compound  system  method  remark  d_O-Sc (new bond, product) [Å]
(100) ScF3 at the fivefold site  ligand transfer F* + HCOOH → HCOO* + HF, which hands HCOO to a top Sc atom (originally bonded to 5 F), in-plane supercell area: 1.62 nm2  r²SCAN+rVV10  the product has a lower form  2.15